With ωB97M-V/SMD//B3LYP-D4, we obtain for the reaction of PO(OH)₂-OPO(OH)₂ (phosphosilicate glass model cluster) with HF in water to break the P–O bond (3 added explicit waters, c(etchant) = 1 mol/L, along the associative path) (remark: this method missed its lab check; in ωB97M-V/SMD it lies below a neighboring minimum, so is no barrier from that side) a Gibbs free energy change from the isolated reactants to the second transition state (hydrogen transfer) at 25 °C of 33.3 kJ mol⁻¹.
With LC-ωPBE-D3(BJ)/SMD//B3LYP-D4, we obtain for the aqueous cleavage of the Si-O bond of Si(OH)2-O in the ring Si(OH)2O(SiH2O)2 (a cluster model of strained SiO2) by water (helped by H3PO4) (3 added explicit waters, c(etchant) = 1 mol/L, along the associative path) (remark: this method missed its lab check; in ωB97M-V/SMD it lies below a neighboring minimum, so is no barrier from that side) a Gibbs free energy change from the isolated reactants to the second transition state (hydrogen transfer) at 25 °C of 59.6 kJ mol⁻¹.
Calculations on aqueous Si-Ge scission with HF₂⁻ as the etching species (SiH(GeH₃)(SiH₃)-GeH₃ cluster for SiGe) (3 added explicit waters, c(etchant) = 1 mol/L, along the associative path) with PBE0-D3(BJ)/SMD//B3LYP-D4 (remark: this method missed its lab check; no saddle was found, so a constrained structure stands in for it) yield a Gibbs energy at 25 °C of the second transition state, where the silicon–germanium bond breaks, referenced to infinitely separated reactants of 102.0 kJ mol⁻¹.
Calculations on aqueous Si–N bond cleavage in Si(NH₂)₃-NHSi(OH)₃ (Si3N4 cluster model) by H2O with the assistance of H₃PO₄ (3 added explicit waters, c(etchant) = 1 mol/L, along the associative path) with ωB97M-V/SMD//B3LYP-D4 (remark: this method missed its lab check; in ωB97M-V/SMD it lies below a neighboring minimum, so is no barrier from that side) yield a G_rel of the 2nd TS (2 H transfers, T = 25 °C, zero at isolated reactants) of -32.8 kJ mol⁻¹ and a Gibbs energy of the seventh transition state relative to the separated reactants (H transfer, 25 °C) of -72.9 kJ/mol.